[transition-state theory on optB88-vdW//r2SCAN+rVV10] clean (111) facet of Cu, reaction [C7H8N]* + HfCl4 → Cl* + [C7H8N]HfCl3 at a full inhibitor layer of p-toluidine (bound by toluidine → C7H8N* + ½ H2; 4.0 per nm²), 10 Pa gas pressure, 1.48 nm² cell (remark: not checked against measurements; from a constrained structure, not a true saddle; the top may be a constrained point on the way into the layer; with estimated vibrations): Arrhenius activation energy for reaction from the adsorbed state (250 °C) = 0.54 eV, log10 of the first-order rate constant for reaction of the adsorbed species, in s⁻¹, at 250 °C = 6.9, base-10 logarithm of the reactive sticking coefficient, 250 °C = -6.2
[transition-state theory on ωB97M-V//r2SCAN+rVV10] amorphous HfO₂ surface bearing 6.7 OH groups per nm², reaction O-H* + SiH3(nBu) → O-SiH2(nBu)* + H2 (SiH3(nBu) = butylsilane), 10 Pa gas pressure, 1.19 nm² cell (remark: r2SCAN+rVV10 missed its lab check on sticking probabilities; a lower path may exist; one patch of a glass that a learned potential made): Arrhenius activation energy for reaction from the adsorbed state (250 °C) = 1.38 eV, log10 of the first-order rate constant for reaction of the adsorbed species, in s⁻¹, at 250 °C = -2.4, log10 of the back-reaction rate constant in s⁻¹ at 250 °C = -8.7, base-10 logarithm of the reactive sticking coefficient, 250 °C = -11.7
[transition-state theory on r2SCAN+rVV10] amorphous SiO₂ surface bearing 4.1 OH groups per nm², reaction [C2H3O2]* + Mo(MeCp)(CO)2(NO) → [C2H3O2]Mo(MeCp)(CO)(NO)* + CO (Mo(MeCp)(CO)2(NO) = dicarbonyl(methylcyclopentadienyl)(nitrosyl)molybdenum) at a full inhibitor layer of acetic acid (bound by AcOH + OH* → C2H3O2* + H2O; 3.4 per nm²), less one molecule per cell,, 10 Pa gas pressure, 1.45 nm² cell (remark: not checked against measurements; from a constrained structure, not a true saddle; one patch of a glass that a learned potential made; the slab has a lower form; with estimated vibrations): Arrhenius activation energy for reaction from the adsorbed state (250 °C) = 1.62 eV, log10 of the prefactor of the reaction from the adsorbed state in s⁻¹ at 250 °C = 12.5, log10 of the first-order rate constant for reaction of the adsorbed species, in s⁻¹, at 250 °C = -3.1, log10 of the back-reaction rate constant in s⁻¹ at 250 °C = 12.7, base-10 logarithm of the reactive sticking coefficient, 250 °C = -14.6
[transition-state theory on rev-vdW-DF2//r2SCAN+rVV10] bare TiN(100) slab, reaction [C2H3O2]* + Ru(cymene)(chd) → [C2H3O2]Ru(cymene)* + chd (Ru(cymene)(chd) = (1,3-cyclohexadiene)(p-cymene)ruthenium) at a full inhibitor layer of acetic acid (bound by AcOH → C2H3O2* + ½ H2; 5.6 per nm²), less one molecule per cell,, 10 Pa gas pressure, 1.78 nm² cell (remark: not checked against measurements; a higher saddle may lie on the way; from a constrained structure, not a true saddle; with estimated vibrations): Arrhenius activation energy for reaction from the adsorbed state (250 °C) = 3.78 eV, log10 of the first-order rate constant for reaction of the adsorbed species, in s⁻¹, at 250 °C = -23.8, base-10 logarithm of the reactive sticking coefficient, 250 °C = -35.5